Simulation summary

cubic nickel aluminum arsenide (NiAlAs) (space group F-43m) by HSE06 → calculated band gap 0.00 eV
AlS (space group R-3m) by r2SCAN+rVV10 → hole mass (in the ab plane) 5.2 m_e, hole mass (along c) 0.27 m_e
monoclinic barium palladium silver silicide (Ba2Pd6AgSi) (space group C2/m) by r2SCAN → shear modulus 27.3 GPa, Young's modulus 73.0 GPa, Poisson ratio 0.34, density 7.97 g/cm³, hydrostatic bulk modulus 72.7 GPa, universal anisotropy index 0.35
monoclinic AsCdO5Sc (space group C2/c) by r2SCAN + SOC → valence spin splitting 0.00 meV, valence spin splitting coefficient α 0.00 eV Å, conduction spin splitting 0.00 meV, conduction spin splitting coefficient α 0.00 eV Å
Heusler compound CrRu2Si by r2SCAN → largest spin moment within a sphere 2.24 μB
Sr2SnTeSe5 (space group Cmc21) by r2SCAN+rVV10 → mean Bader charge (Sr) 1.55 e, mean Bader charge (Sn) 1.06 e, mean Bader charge (Te) 0.51 e, mean Bader charge (Se) -0.93 e
Zr2MoIn (space group P4/mmm) by r2SCAN → interband ε2 (0.5 eV) 33, interband ε2 (0.75 eV) 32, interband ε2 (1 eV) 26, interband ε2 (1.25 eV) 21, interband ε2 (1.5 eV) 22, interband ε2 (2 eV) 22
Ca2Au3Ga (space group Pmm2) by r2SCAN → formation energy -0.75 eV/atom
monoclinic lithium technetium gallium hydride (Li2TcGaH6) (space group Cm) by r2SCAN → volume 10.7 Å³/atom
K4MgBr6 (space group R-3c) by r2SCAN+rVV10 → nearest neighbours (Mg–Br) 2.70 Å, nearest neighbours (K–Br) 3.19 Å
orthorhombic yttrium scandium antimonide (YSc2Sb) (space group Cmcm) by r2SCAN → mean spins with what they induce (Sc) 0.84 μB
tetragonal Tb-Au-In compound Tb2Au2In (space group P4/mbm) by r2SCAN → permittivity at 633 nm (ε1) -7.3, permittivity at 633 nm (ε2) 12
tetragonal lanthanum nickel zinc silicide (La2Ni4ZnSi3) (space group P-4m2) by r2SCAN → quadrupole coupling size (Zn) 11.8 MHz, highest NQR line (Zn) 3.55 MHz
YTaC2 (space group Pnma) by r2SCAN → volume 13.9 Å³/atom
cubic sodium titanium phosphide (Na8TiP4) (space group Fd-3m) by r2SCAN → bulk over shear modulus 1.76, longitudinal sound speed 5.20 km/s, transverse sound speed 2.96 km/s, mean sound speed 3.29 km/s, Debye temperature 344 K, minimum lattice thermal conductivity 0.76 W/(m K)
triclinic As2CO5 (space group P1) by r2SCAN+rVV10 → electron effective mass 2.60 m_e
tetragonal sodium silver fluoride (NaAg4F5) (space group I4/m) by HSE06 → calculated band gap 1.80 eV
tetragonal nickel platinum silicide (Ni3PtSi2) (space group P4mm) by r2SCAN → formation energy -0.56 eV/atom
Sc2ZrNi4Ge2Si2 (space group Immm) by r2SCAN → interband ε2 (0.5 eV) 37, interband ε2 (0.75 eV) 27, interband ε2 (1 eV) 32, interband ε2 (1.25 eV) 29, interband ε2 (1.5 eV) 23, interband ε2 (2 eV) 20
tetragonal Ca-Au-In compound Ca5AuIn4 (space group P4/mmm) by r2SCAN → nearest neighbours (Ca–Au) 3.17 Å, nearest neighbours (Ca–In) 3.30 Å
alpha-eucryptite (LiAlSiO4) (space group R3) by r2SCAN → elastic constant (C11) 163 GPa, elastic constant (C12) 76.5 GPa, elastic constant (C13) 47.6 GPa, elastic constant (C33) 221 GPa, elastic constant (C44) 46.2 GPa, elastic constant (C14) 0.3 GPa
cubic Ru-Pt-Ga-Al compound RuPtGaAl (space group F-43m) by r2SCAN → states at the Fermi level 0.32 per eV per atom
orthorhombic calcium palladium silicide (Ca2PdSi) (space group Amm2) by r2SCAN → nearest neighbours (Pd–Si) 2.38 Å, nearest neighbours (Ca–Si) 2.99 Å, nearest neighbours (Ca–Pd) 3.01 Å
Rb3P2Br9 (space group P-3m1) by HSE06 → calculated band gap 2.04 eV